According to PET-OMat-S (machine-learned potential), SrNi4P2 (P42/mnm) has a bulk modulus B<sub>0</sub> of 132 GPa. According to mBEEF, N substituting for O (2-fold site) in KLiSO4 (P63) (1 in 24) has a net spin magnetic moment per cell of 1 μB and a maximum local spin moment of 0.535 μB. According to HSE06, a (010)-oriented surface of CdBiS<sub>2</sub>Cl (#12) (film thickness 7.9 Å) has an E<sub>vac</sub> − E<sub>VBM</sub> of 6.75 eV. At the r2SCAN level, the neutral point defect N<sub>i</sub> in NaBa<sub>4</sub>B<sub>3</sub>N<sub>6</sub> (#229) (28-atom simulation cell, with respect to the elemental phases) shows an energy of formation of 2.37 eV. At the PET-OMat-S+D3(BJ) (machine-learned potential) level, the point defect Co<sub>Au</sub> in Ba<sub>3</sub>Au<sub>2</sub>Zn<sub>2</sub>As<sub>4</sub> (barium gold zinc arsenide) (#164) (1 of 6 replaced) shows a substitutional energy of 1.17 eV. At the AM05 level, the neutral point defect As<sub>Sb</sub> (site 2 of 2) in ordered AlAs<sub>0.75</sub>Sb<sub>0.25</sub> (#156) (64-atom simulation cell, with respect to the elemental phases) (remark: doubtful: it includes the strain energy of another functional's geometry) shows an energy of formation of -0.85 eV. According to AM05, RbNbI<sub>4</sub>Cl<sub>2</sub> (#2) (remark: doubtful) has an effective mass of electrons of 0.93 m_0. At the HSE06 level, a (100) film of Ir3Co (about 8 Å thick, with Ni for the outermost Co) (remark: doubtful) shows a work function of 5.22 eV. At the r2SCAN level, a (10-11)-oriented surface of YLuO<sub>3</sub> (yttrium lutetium oxide) (#148) (film thickness 9.3 Å) shows an E<sub>vac</sub> − E<sub>VBM</sub> of 4.86 eV. According to r2SCAN, a (001)-oriented surface of PaCl<sub>4</sub> (protactinium(IV) chloride) (#141) (film thickness 9.4 Å) has an E<sub>vac</sub> − E<sub>VBM</sub> of 4.97 eV. According to HSE06, Hf3NiC (Cmcm) has a calculated E<sub>g</sub> of 0.00 eV. At the r2SCAN level, IrCoGe<sub>4</sub> (iridium cobalt germanide) (#123) shows an E<sub>f</sub> of -0.10 eV/atom.